Calculated properties

With CCSD(T)//ωB97X-D3(BJ), we obtain for the bimolecular gas-phase insertion step SiF2 + CuI → Cu(SiF2I) (remark: the same calculation in ωB97M-V missed its lab check on activation energies; part of the path wasn't followed, so the barrier may be higher; its basis overbinds saddles with such heavy atoms, so the barrier is probably too low) a transition-state enthalpy at 298 K (relative to the separated reactants, singlet path) of -86.4 kJ/mol. With DFT (r2SCAN), we obtain for an O atom (bonded to 3 In; 3.98 Å from the defect) at an O vacancy (charge 0; the missing O was bonded to 2 In and 2 Zn; nearest metals Zn at 1.5 Å, In at 1.9 Å, In at 2.3 Å, Zn at 2.3 Å and Zn at 3.5 Å) in amorphous 3:1:1 indium-gallium-zinc oxide (remark: such values missed their lab check; a learned potential made the glass; it may ionize in a larger cell) a quadrupole coupling C_Q of ¹⁷O of 5.52 MHz and a field-gradient asymmetry η of 0.39.